Task: estimate the r²SCAN+U result for the copper zinc cobalt oxide Cu3ZnCo4O12 (Im-3, no. 204).
Answer: net moment 0.0 μB per atom

Q: What does DFT-r2SCAN give for CaNpO8Se2 (P-1, no. 2)?
A: The net moment is 0.0 μB per atom.

Q: What does DFT-r2SCAN give for La3Co2Sn4 intermetallic (C2/m, no. 12)?
A: The net moment is 0.0 μB per atom.

Q: What does r²SCAN+U+rVV10 give for the magnesium vanadium iodide Mg2VI6 (P-31m, no. 162)?
A: The net moment is 0.0 μB per atom.

Q: What does r²SCAN+U give for GaCu2EuSr2O7 (Ima2, no. 46)?
A: The net moment is 0.5 μB per atom.

Q: What does r²SCAN+U+rVV10 give for the sodium manganese chloride NaMn2Cl5 (Cmcm, no. 63)?
A: The net moment is 0.0 μB per atom.

Q: What does DFT-r2SCAN give for the yttrium ruthenium silicide Y2Ru3Si (P63/mmc, no. 194)?
A: The net moment is 0.3 μB per atom.

Task: estimate the DFT-r2SCAN result for Bi4Mg(P2O7)4 (P1).
Answer: net moment 0.0 μB per atom

Q: What does DFT-r2SCAN give for BiIn2IrO8 (Cmmm)?
A: The net moment is 0.0 μB per atom.

Q: What does DFT-r2SCAN give for the strontium protactinium fluoride SrPa2F11 (Ibam, no. 72)?
A: The net moment is 0.1 μB per atom.

Q: What does DFT-r2SCAN give for the manganese iron ruthenium nitride Mn2FeRuN4 (P1, no. 1)?
A: The net moment is 0.0 μB per atom.

Q: What does r²SCAN+U give for Ag2Mn3P4O14 (P-1, no. 2)?
A: The net moment is 0.0 μB per atom.

Task: estimate the DFT-r2SCAN result for V4Ru5In intermetallic (P4/mmm, no. 123).
Answer: net moment 0.2 μB per atom

Task: estimate the DFT-r2SCAN result for Nb6FePt intermetallic (Pm-3, no. 200).
Answer: net moment 0.0 μB per atom

Task: estimate the r²SCAN+U+rVV10 result for Cs3NaMn2I9 (P-3m1).
Answer: net moment 0.6 μB per atom

Q: What does DFT-r2SCAN give for the yttrium selenide YSe (P-6m2, no. 187)?
A: The net moment is 0.4 μB per atom.

Task: estimate the DFT-r2SCAN result for the platinum fluoride PtF3 (R-3, no. 148).
Answer: net moment 0.2 μB per atom
Experimentally, it has a saturation moment per atom of 0.2 μB (LiSbF6 type, 4.2 K, magnetization vs 1/H).

Q: What does DFT-r2SCAN give for CrCo2Ni5 intermetallic (Pbam, no. 55)?
A: The net moment is 0.4 μB per atom.

Task: estimate the DFT-r2SCAN result for VSbO4 (P21/c, no. 14).
Answer: net moment 0.0 μB per atom

Task: estimate the DFT-r2SCAN result for ZrMoFe intermetallic (Amm2, no. 38).
Answer: net moment 0.0 μB per atom

Task: estimate the DFT-r2SCAN result for the rhodium palladium antimonide RhPd14Sb (Amm2, no. 38).
Answer: net moment 0.3 μB per atom

Task: estimate the r²SCAN+U result for orthorhombic Ni3As2O8.
Answer: net moment 0.2 μB per atom

Task: estimate the r²SCAN+rVV10 result for C12H8MnN6O5 (P-1, no. 2).
Answer: net moment 0.0 μB per atom

Task: estimate the DFT-r2SCAN result for WCr5Ir6 (P2/m).
Answer: net moment 0.0 μB per atom